Simulation summary

Task: estimate the DD-r2SCAN result for gold on a lattice site in diamond-cubic germanium [Fd-3m, no. 227] (total magnetic moment 0 μB for q = +1 and 1 μB for q = 0) (remark: the spin is unsure; depends on the cell's size; such values missed their lab check).
Answer: relaxation energy in charge state +1, from the equilibrium geometry of charge state 0 0.03 eV, Huang–Rhys factor on the q = +1 potential energy surface, starting from the q = 0 structure 4.1, effective vibrational energy ħΩ of the charge +1 state along the +1/0 configuration coordinate 7 meV, relaxation energy in charge state 0, from the equilibrium geometry of charge state +1 0.04 eV, Huang–Rhys factor on the q = 0 potential energy surface, starting from the q = +1 structure 4.8 and effective vibrational energy ħΩ of the charge 0 state along the +1/0 configuration coordinate 8 meV

Q: What does rev-vdW-DF2//r2SCAN+rVV10 give for the reaction [C8H18O3P]* + Ru(tmm)(CO)3 → [C8H18O3P]Ru(tmm)(CO)2* + CO (Ru(tmm)(CO)3 = tricarbonyl(trimethylenemethane)ruthenium) at a full inhibitor layer of octylphosphonic acid (bound by OctPO3H2 + OH* → PC8H18O3* + H2O; 0.7 per nm²) on methylated amorphous SiO2 as a model for SiOCH, with 2.8 Si–CH3 nm⁻² and 1.4 OH nm⁻² (1.45 nm² periodic slab model) (remark: not checked against measurements; one patch of a glass that a learned potential made; the separated products may be too high; the slab may have a lower form)?
A: The ΔE, separated reactants → separated products is 1.25 eV.

Task: estimate the r2SCAN-D4//ωB97X-D3(BJ) result for gaseous WCl3(OH) (name: trichloro(hydroxo)tungsten) (remark: not checked against measurements).
Answer: vertical IP 7.86 eV, IE_ad 7.46 eV, EA_v 0.97 eV, adiabatic electron affinity 1.91 eV and VDE of the anion 2.73 eV

Task: estimate the r2SCAN+rVV10 result for the reaction PhSH → S* + C6H5* + H* (in which further bonds part too; PhSH = benzenethiol) on clean Ru(0001) surface (1.01 nm² periodic slab model).
Answer: transition-state Bader charge of the reacting Ru atom 0.12 e, transition-state Bader charge of the reacting S atom -0.10 e and transition-state Bader charge of the reacting C atom -0.18 e

Task: estimate the PBEsol + non-self-consistent spin-orbit coupling result for a free-standing [100] nanowire (d = 1.01 nm) of platinum [Fm-3m, no. 225] (21-atom repeat unit).
Answer: g(EF), electronic density of states per atom at the Fermi level 1.27 states/(eV atom)

Task: estimate the r²SCAN result for an O atom (bonded to 4 Zn; 3.77 Å from the defect) at interstitial H (charge +1; as a hydroxyl; nearest metals Zn at 2.3 Å, Zn at 2.4 Å, Zn at 2.4 Å, Zn at 2.5 Å and Zn at 2.9 Å) in amorphous indium-zinc oxide (1:5 In:Zn) (remark: such values missed their lab check; a learned potential made the glass; includes a lasting rearrangement of the glass).
Answer: ¹⁷O quadrupolar coupling constant C_Q 3.32 MHz and ηQ 0.40

Q: What does HSE06 on r2SCAN geometries give for a Ga atom (bonded to 4 O; 3.26 Å from the defect) at interstitial H (charge +1; as a hydroxyl; nearest metals Zn at 2.4 Å, In at 2.5 Å, Zn at 2.6 Å, Ga at 3.3 Å and Ga at 3.7 Å) in InGaZnO4 (amorphous, low density, 4.75 g/cm³) (remark: such values missed their lab check; a learned potential made the glass)?
A: The ⁷¹Ga C_Q is 22.4 MHz.

Task: estimate the transition-state theory on r2SCAN+rVV10 result for the reaction [C2H6N]* + Hf(OiPr)4 → OiPr* + [C2H6N]Hf(OiPr)3 (Hf(OiPr)4 = tetraisopropoxohafnium) at a full inhibitor layer of bis(dimethylamino)dimethylsilane (bound by SiMe2(NMe2)2 → SiC4H12N* + C2H6N*; 1.3 per nm²) on clean W(110) surface (1.48 nm² surface unit cell, gas-phase pressure of 10 Pa) (remark: not checked against measurements; from a constrained structure, not a true saddle; with estimated vibrations).
Answer: log10(ν / s⁻¹) of the reaction out of the adsorbed state at 250 °C 10.3 and log10 of the surface reaction rate constant relative to the adsorbed state, k in s⁻¹, T = 250 °C -7.4

Q: What does r2SCAN-D4//ωB97X-D3(BJ) give for the gas-phase dissociative electron attachment e⁻ + Si(vinyl)Cl3 → SiCl3⁻ + C2H3 (remark: not checked against measurements)?
A: The thermochemical threshold Eth(0 K) is 1.25 eV.

Task: estimate the r2SCAN with HSE06 band edges result for molybdenum on the beryllium site in alpha-beryllium oxide (remark: less sure for a partly filled d or f shell; an unsure finite-size correction; the host's gap may be too narrow).
Answer: (2+/3+) level relative to the valence band maximum 1.48 eV, (2+/3+) level's depth below the conduction band minimum 8.09 eV, (+/2+) level relative to the valence band maximum 4.17 eV and (+/2+) level's depth below the conduction band minimum 5.39 eV

Task: estimate the RPBE result for CsCl-type NiAl(110) / 6.9 S atoms nm⁻² / CsCl-type NiAl(110) (stacking from bottom to top, close-packed rows parallel) (remark: the same calculation in r2SCAN missed its lab check; an idealized interface).
Answer: minimum work of separation 0.65 J/m2

Task: estimate the r²SCAN result for N_As at the (111) intrinsic stacking fault in aluminum arsenide [F-43m, no. 216] (net charge 0 e).
Answer: Bader charge of N at the site nearest the fault plane -2.46 e, d_min(N–X) at the site nearest the fault plane, X = any neighboring atom 2.026 Å, Bader charge on N in the bulk-like region far from the fault -2.46 e, dNN(N) far from the fault 2.023 Å and relaxation volume far from the fault -34.4 Å3

Q: What does HSE06-D3(BJ)//r2SCAN+rVV10 with a CCSD(T) cluster correction give for the etch step (*N)2(*NH)SiCl + H2O(g) → (*N)2(*NH)Si(OH) + HCl(g) (H2O replacing Cl) on β-Si3N4(0001) slab covered with 6.0 Cl/nm² and 6.0 NH/nm² (lateral cell size: 1.50 nm²) (remark: r2SCAN+rVV10 missed its lab check on barriers)?
A: The activation energy from the adsorbed state is 1.52 eV, the transition-state energy relative to the separated reactants is 1.37 eV, the backward barrier from the surface-bound products is 1.86 eV and the largest forward energy span between any two states of the reaction profile, including desorption is 1.52 eV.

Task: estimate the r²SCAN result for an O atom (neighbours Ga at 1.89 Å (which has 4 O), Ga at 1.96 Å (5 O), Ga at 2.07 Å (5 O); 2.37 Å from the defect) at an O vacancy (charge +1; the missing O was bonded to 3 Ga; nearest metals Ga at 1.5 Å, Ga at 1.9 Å, Ga at 2.1 Å, Ga at 3.2 Å and Ga at 3.5 Å) in amorphous indium-gallium oxide (1:5 In:Ga) (remark: a learned potential made the glass; this form is never the stable one in HSE06).
Answer: site-projected s spin magnetisation (PAW sphere) 0.007 electrons and on-site p spin magnetisation within the PAW radius 0.080 electrons

Q: What does r2SCAN+rVV10 give for rutile TiO2 with 2 Ga for Ti and 1 W for Ti in 8 formula units (lowest arrangement found, stress-free, space group C2, the ideal rutile cell's axes a ≤ b) (remark: not checked against measurements; functionals disagree on whether it's polar; undoped rutile TiO2 comes out much too soft; includes local shifts around the defects)?
A: The average Ti polar off-centering along a is 0.018 Å, the site-averaged Ti polar displacement δb is 0.018 Å and the polar displacement parallel to c averaged over titanium sites is 0.000 Å.

Task: estimate the PBE0-D3(BJ) result for gaseous SeMe(tBu).
Answer: dipole moment μ 1.55 D, energy of the highest occupied molecular orbital -5.94 eV, calculated HOMO-LUMO energy gap 5.69 eV, zero-point vibrational energy 417.5 kJ/mol, standard molar entropy at 298 K 382 J/(mol K) and harmonic frequency of the strongest IR band 3109 cm-1

Task: estimate the r2SCAN on PBEsol geometries result for amorphous Re2Al (melt-quenched) (remark: not fully relaxed; a learned potential made the glass).
Answer: electronic DOS N(εF) per atom 0.59 states/(eV atom) and energy above the I4/mmm crystal 0.340 eV/atom

Q: What does r2SCAN+rVV10 give for an unsupported 5-cation-layer (111) slab cleaved from ferroelectric o-HfO2 (Pca21) (P ∥ c, 4 H2O(ads) per face, 45 Å² cell) (remark: not checked against measurements)?
A: The bulk energy of the parent phase with respect to monoclinic P21/c bulk is 44.8 meV per cation.

Q: What does r²SCAN give for the 78 O atoms in amorphous gallium-zinc oxide (1:5 Ga:Zn) (no defects, quench #2) (remark: such values missed their lab check; a learned potential made the glass)?
A: The mean absolute ¹⁷O quadrupolar coupling constant C_Q over all sites is 3.08 MHz, the mean abs(C_Q) of ¹⁷O (23 sites, O–metal CN = 3) is 4.52 MHz and the mean abs(C_Q) of ¹⁷O (54 sites, O–metal CN = 4) is 2.50 MHz.

Task: estimate the harmonic transition-state theory on r2SCAN+rVV10//rev-vdW-DF2 result for the elementary step HN(CH3)2* + * → N(CH3)2* + H* on Mo(321) (remark: the same calculation in rev-vdW-DF2 missed its lab check on barriers).
Answer: log10 of the rate constant of the forward reaction in s⁻¹ at 200 °C 7.6, log10 of the rate constant of the forward reaction in s⁻¹ at 300 °C 8.5, log10 of the rate constant of the forward reaction in s⁻¹ at 400 °C 9.1, log10 of the reverse rate constant in s⁻¹ at 300 °C, per site at unit coverages -4.2 and common logarithm of the reaction probability per molecule striking the surface from the gas at 300 °C 0.0

Task: estimate the PBEsol result for the rutile phase of TiO2 ((110) film clamped to the lattice of WO2, space group Imma) (remark: not checked against measurements).
Answer: lowest zone-center optical phonon frequency of the 24-atom cell without LO-TO splitting 64 cm-1 and highest Γ-point optical phonon frequency (24-atom cell, without LO-TO splitting) 807 cm-1

Q: What does r2SCAN + spin-orbit coupling + Boltzmann transport give for SnNi3 [Pmmn, no. 59] (axes labelled so that a is shorter than b) (remark: the same calculation in r2SCAN missed its lab check)?
A: The phonon-limited electrical resistivity along a at 295 K is 7.15 μΩ cm, the b-axis phonon-limited resistivity at 295 K is 9.70 μΩ cm, the ρph along the c axis at 295 K is 7.71 μΩ cm and the orientationally averaged phonon-limited resistivity at 295 K is 8.05 μΩ cm.

Task: estimate the r2SCAN-D4//ωB97X-D3(BJ) result for the gas-phase DEA reaction e⁻ + P2H4 → PH2⁻ + PH2 (parent molecule: diphosphane) (remark: not checked against measurements).
Answer: thermochemical threshold Eth(0 K) 1.14 eV

Task: estimate the scalar-relativistic CCSD(T) result for an isolated neutral In–La atom pair (lowest electronic state found, head-on collision, vs. center-of-mass energy) (remark: not checked against measurements).
Answer: apsis of the collision at 1 eV 2.332 Å, apsis of the collision at 3 eV 2.160 Å, apsis of the collision at 10 eV 1.895 Å, apsis of the collision at 30 eV 1.605 Å, apsis of the collision at 100 eV 1.271 Å and apsis of the collision at 300 eV 1.001 Å

Q: What does ωB97X-D3(BJ) give for the transition state of the gas-phase reaction Hf(CH3O)3Cp + cyclo[CH2SiH2CH2SiH2] → Hf(CH2SiH2CH2SiH2OCH3)(CH3O)2Cp (singlet path; second reactant: a molecular model of a carbosilane ring of two Si; surface modeled: a low-k organosilicate)?
A: The modulus of the imaginary frequency ω‡ is 76 cm-1 and the net charge of the first reactant fragment from Hirshfeld population analysis is 0.15 e.

Task: estimate the HSE06 on r2SCAN geometries result for an extra Ru atom in amorphous InGaZnO4 (charge +4, Fermi level at mid-gap, mean over cells' lowest sites) (remark: not checked against measurements; a learned potential made the glass).
Answer: formation energy with μ_Ru set to the energy of an isolated Ru atom -7.35 eV

Q: What does r²SCAN give for a free-standing 1.21 nm diameter [110] nanowire of TiN [Fm-3m] (36 atoms per repeat, as Ti18N18) (remark: this method missed its lab check on elements' work functions; magnetic here, unlike the bulk, perhaps spuriously)?
A: The electron work function is 4.07 eV.

Q: What does rev-vdW-DF2 give for an ordered monolayer of the phosphonic acid C11H25O4P (R-PO(OH)2 → RPO3H* + H*, R = 11-hydroxyundecyl, H* on a surface anion) on bare anatase TiO2(101) (5.17 molecules per nm², 2 per cell) (remark: this kind of calculation missed its lab check; such tilts were far too large; protons moved, so the layer isn't quite the equation's product)?
A: The average tail tilt angle from the surface normal is 24 degrees.

Task: estimate the r2SCAN+rVV10//rev-vdW-DF2 result for an adlayer of TaCp on Al-terminated Al3Ta(110) (periodic surface cell of 1.86 square nanometres) (remark: not checked against measurements; may be too high, as it was run without spin).
Answer: E_f per adsorbate at 0.5 nm⁻² (average, referenced to Ta(s), CH4(g) and H2(g)) 5.58 eV, E_f per adsorbate at 1.1 nm⁻² (average, referenced to Ta(s), CH4(g) and H2(g)) 5.18 eV, E_f per adsorbate at 2.7 nm⁻² (average, referenced to Ta(s), CH4(g) and H2(g)) 5.38 eV and E_f per adsorbate at 4.3 nm⁻² (average, referenced to Ta(s), CH4(g) and H2(g)) 5.79 eV

Task: estimate the B2GP-PLYP-D3(BJ)//ωB97X-D3(BJ) result for the gas-phase dissociative ionization e⁻ + AlCl(OtBu) → Al(OtBu) + Cl⁺ + 2 e⁻ (remark: not checked against measurements).
Answer: thermochemical threshold Eth(0 K) 15.88 eV

Task: estimate the RPBE//rev-vdW-DF2 result for Rh(CH2CHCH2)(CO)* → Rh(CH2CHCH2)* + CO* on Si-terminated RhSi(011) (MnP-type, b < a < c) (remark: only an estimate, as no saddle converged).
Answer: Ea from the adsorbed reactant 1.43 eV

Task: estimate the transition-state theory on RPBE//r2SCAN+rVV10 result for the reaction SiH2Cl* → SiH* + HCl(g) (elimination from an adsorbed fragment; the group's Cl leaves with one of its own H atoms) at the two atoms of one dimer (Si-SiH2Cl and Si-H) on otherwise H-covered Si(001)-2×1 (2.36 nm² cell) (remark: not checked against measurements).
Answer: log₁₀ of the first-order rate constant for crossing the barrier from the start of the path, in s⁻¹, at 400 °C -6.2, log₁₀ of the first-order rate constant for crossing the barrier from the start of the path, in s⁻¹, at 600 °C -1.6, log₁₀ of the first-order rate constant for crossing the barrier from the start of the path, in s⁻¹, at 800 °C 1.3 and log₁₀ of the first-order rate constant for crossing the barrier from the start of the path, in s⁻¹, at 1000 °C 3.3